r2SCAN+rVV10 gives Ti$_\text{Zr}$ in ZrPbK$_{2}$Te$_{4}$ in P2/m (1-in-4 replacement) a ΔE$_{sub}$ of 1.19 eV.
PBEsol gives Ta$_\text{Ti}$ (8-fold site) in Ru$_{3}$WTi$_{4}$ in P4/mmm (1-in-16 replacement) a ΔE$_{sub}$ of 0.50 eV.
HSE06 predicts that La substituting for Sr in Sr3MoO6 in R-3 (1 in 12) has a ΔE$_{sub}$ of -1.38 eV.
LDA gives Ge substituting for Si in ScZr4TiSi4 in P4/m (1 in 16) (remark: doubtful: it includes the strain energy of another functional's geometry) a ΔE$_{sub}$ of 0.14 eV.
r2SCAN predicts that Si$_\text{In}$ in CrInSr$_{3}$O$_{6}$ in R$\bar{3}$c (1-in-4 replacement) (remark: not the ground state) has a ΔE$_{sub}$ of 0.59 eV.
SevenNet-l3i5 (machine-learned potential) gives Se$_\text{O}$ in SnZrBa$_{2}$O$_{6}$ in Fm$\bar{3}$m (1-in-24 replacement) a ΔE$_{sub}$ of 5.13 eV.
PBEsol+D3(BJ) gives Bi$_\text{Cu}$ in stannite HgCu$_{2}$GeS$_{4}$ in I$\bar{4}$2m (1-in-8 replacement) (remark: doubtful: it includes the strain energy of another functional's geometry) a ΔE$_{sub}$ of 2.82 eV.
HSE06 gives Cl$_\text{Br}$ (next to 2 Mg and 1 Ni) in NiMg$_{2}$Br$_{6}$ in C2/m (1-in-18 replacement) (remark: doubtful: it includes the strain energy of another functional's geometry) a ΔE$_{sub}$ of -0.40 eV.